DFT results

| Formula | Case | Method | Remark | DOS at the Fermi level in cation layer 1 [per eV per cation] | DOS at the Fermi level in cation layer 2 [per eV per cation] | DOS at the Fermi level in cation layer 3 [per eV per cation] | DOS at the Fermi level in cation layer 4 [per eV per cation] | DOS at the Fermi level in cation layer 5 [per eV per cation] | DOS at the Fermi level in cation layer 6 [per eV per cation] |
|---|---|---|---|---|---|---|---|---|---|
| polar Pca2_1 HfO2(001) slab between the C faces of two TiC(111) electrodes shorted together | 8 cation planes thick, rock-salt TiC strained to fit the film, single domain, polarization counted from cubic fluorite, planes counted from the interface that the polarization points away from | r2SCAN+rVV10 | not checked against measurements; an electrode reconstructed; an interface reacted | 0.080 | 0.0048 | 0.00030 | 2.1e-05 | 2.6e-05 | 0.00034 |
| short-circuited Pt(001)/PbTiO3(001)/Pt(001) capacitor with a tetragonal P4mm film | 17 cation planes thick, terminated by PbO, fcc platinum strained to the film, atomically sharp single-domain model, Ba in place of all outermost cations at the top interface, polarized away from the top interface, planes counted from the interface the polarization leaves | r2SCAN+rVV10 | not checked against measurements | 0.022 | 0.0028 | 0.00029 | 0.00011 | 8.7e-06 | 5.1e-06 |
| (0001)-oriented wurtzite Al0.67Sc0.33N between shorted (111)-oriented aluminum electrodes | 8 cation planes thick, ordered alloy with zigzag chains of the rarer cation, fcc Al strained to fit the film, abrupt single-domain model, polarized from bottom to top, with one N vacancy in the layer of cation plane 2 from the bottom, one per 55 Å², neutral cell, planes counted from the interface that the polarization points away from | r2SCAN+rVV10 | not checked against measurements; an electrode reconstructed | 0.055 | 0.0077 | 0.0013 | 0.00023 | 0.00017 | 0.00075 |
| a shorted capacitor of polar (Pca21) Hf0.5Zr0.5O2 (001) between Mo(110) electrodes | 8 cation planes thick, ordered alloy, bcc Mo strained to fit the film, abrupt single-domain model, polarization counted from cubic fluorite, polarized from bottom to top, with one added H atom between cation planes 5 and 6 from the bottom, one per 79 Å², neutral cell, planes counted from the interface that the polarization points away from | r2SCAN+rVV10 | not checked against measurements | 0.10 | 0.0066 | 0.00037 | 3.5e-05 | 5.9e-05 | 0.00087 |
| wurtzite Zn0.67Mg0.33O(0001) film sandwiched between Al-terminated RuAl(001) electrodes under short-circuit conditions | N = 8 cation planes, zigzag-chain ordering of the minority cation, RuAl (CsCl type) strained to the film, sharp interfaces, monodomain, planes counted along P | r2SCAN+rVV10 | not checked against measurements; the electrode is strained by up to 5.9% | 0.013 | 0.0047 | 0.0076 | 0.010 | 0.011 | 0.010 |
| wurtzite-structured Zn0.67Mg0.33O(0001) thin film with zirconium-terminated ZrB2(0001) top and bottom electrodes shorted together | 8 cation planes thick, ordered alloy with zigzag chains of the rarer cation, AlB2-type ZrB2 strained to fit the film, single domain, planes counted from the interface that the polarization points away from | r2SCAN+rVV10 | not checked against measurements; an interface reacted | 0.016 | 0.019 | 0.014 | 0.0081 | 0.0035 | 0.0017 |
| shorted capacitor of tetragonal (P4mm) BaTiO3 (001) on SrO-ended SrRuO3(001) and under Pt(001) | 17 cation layers ending in TiO2, cubic perovskite SrRuO3 and fcc Pt coherently strained to the film, ideal abrupt interfaces, single-domain, P ↓, layers numbered downward from the top | r2SCAN+rVV10 | not checked against measurements | 0.093 | 0.0086 | 0.0072 | 0.00018 | 0.00036 | 5.2e-06 |
| short-circuited capacitor of tetragonal P4mm PbTiO3(001) with VN(001) electrodes | 16 cation planes thick, ending in TiO2 below and PbO above, rock-salt VN strained to fit the film, abrupt single-domain model, polarized toward the top interface, planes counted from the interface that the polarization points away from | r2SCAN+rVV10 | not checked against measurements; the electrode is strained by up to 5.3% | 0.18 | 0.0063 | 0.075 | 0.00084 | 0.059 | 0.00067 |
| polar Pca2_1 Hf0.5Zr0.5O2(001) slab between the Ti faces of two TiN(111) electrodes shorted together | 8 cation planes thick, ordered alloy, rock-salt TiN strained to fit the film, abrupt single-domain model, polarization counted from cubic fluorite, with Ta in place of all the outermost cations and 1/2 O added for each outermost cation at its top interface, polarized toward the top interface, planes counted from the interface that the polarization points away from | r2SCAN+rVV10 | not checked against measurements | 0.22 | 0.010 | 0.0012 | 0.00011 | 0.00012 | 0.0010 |
| short-circuited Ni/o-HfO2/Ni heterostructure (polar Pca2_1 phase, all layers (111)-oriented) | 6 cation planes thick, fcc Ni strained to fit the film, abrupt single-domain model, P relative to cubic fluorite, planes numbered from the interface P points away from | r2SCAN+rVV10 | not checked against measurements | 0.043 | 0.0024 | 0.00016 | 0.00022 | 0.0040 | 0.076 |
| FE PbTiO3 (tetragonal, P4mm, (001) orientation) between the O-terminated (110) faces of two IrO2 electrodes shorted together | 11 cation planes thick, ending in PbO, rutile IrO2 strained to fit the film, single domain, planes counted from the interface that the polarization points away from | r2SCAN+rVV10 | not checked against measurements; an electrode reconstructed; an interface reacted | 0.097 | 0.012 | 0.0025 | 0.00043 | 0.00011 | 2.8e-05 |